NiAl7 [C2/m], -2.25% biaxial strain in the (001) plane, other dimensions held | GGA-PBEsol | mean distance to the nearest neighbour: 2.632 Å | shortest distance from Ni to its first shell of neighbours: 2.543 Å | longest distance from Ni to its first shell of neighbours: 2.757 Å
AuAgO8Cl2 [R3m], on the lattice of AuAgO8Br2 | PBE+D3(BJ) | mean distance to the nearest neighbour: 1.613 Å | mean distance from the Cl site to its 4 nearest neighbours: 1.469 Å
Au1 In1 Sn3 [Cc], +1% (100) biaxial strain, out-of-plane dimension fixed | GGA-PBE | mean distance to the nearest neighbour: 2.920 Å | shortest distance from Au to its first shell of neighbours: 2.905 Å | longest distance from Au to its first shell of neighbours: 2.974 Å
trizinc tellurate [R3], -3.6% (0001) biaxial strain, out-of-plane dimension fixed | GGA-PBEsol | mean distance to the nearest neighbour: 1.931 Å | shortest distance from Te to its first shell of neighbours: 1.908 Å | longest distance from Te to its first shell of neighbours: 1.939 Å
Ge1 Sc2 Se1 Te3 [Imm2], uniaxial [010] strain of +3%, laterally clamped | LDA | mean distance to the nearest neighbour: 2.733 Å | shortest distance from Ge to its first shell of neighbours: 2.593 Å | longest distance from Ge to its first shell of neighbours: 3.058 Å
Sn8S2Se3Te3 [Pmm2], on the lattice of Pb8S2Se3Te3 | GGA-PBE | mean distance to the nearest neighbour: 2.861 Å | mean distance from the Sn site to its first shell of neighbours: 3.152 Å
hexagonal yttrium sesquioxide [P-3m1], +2% (10-10) biaxial strain, out-of-plane dimension fixed | GGA-PBEsol | mean distance to the nearest neighbour: 2.276 Å | shortest distance from O to its first shell of neighbours: 2.206 Å | longest distance from O to its first shell of neighbours: 2.602 Å
Ga3 S4 Sb1 [I4/mmm], -4.5% (001) biaxial strain, out-of-plane dimension fixed | r²SCAN | mean distance to the nearest neighbour: 2.589 Å | shortest distance from S to its first shell of neighbours: 2.581 Å | longest distance from S to its first shell of neighbours: 2.777 Å
GeSiO4 [Ima2], on the lattice of SnSiO4 | r²SCAN | mean distance to the nearest neighbour: 1.701 Å | mean distance from the Ge site to its 4 nearest neighbours: 1.781 Å
As2S3 [C2/m], on the lattice of As2Se3 | PBE+D3(BJ) | mean distance to the nearest neighbour: 2.395 Å | mean distance from the S site to its first shell of neighbours: 2.622 Å
Ge1 S2 Si1 Zr2 [P-4m2], +1.6% (001) biaxial strain, out-of-plane dimension fixed | GGA-PBEsol | mean distance to the nearest neighbour: 2.647 Å | shortest distance from Ge to its first shell of neighbours: 2.558 Å | longest distance from Ge to its first shell of neighbours: 2.842 Å
Cl2 Cs1 Na1 [Cmcm], in the unit cell of CsInCl2 | GGA-PBE | mean distance to the nearest neighbour: 2.999 Å | mean distance from the Na site to its 5 nearest neighbours: 2.915 Å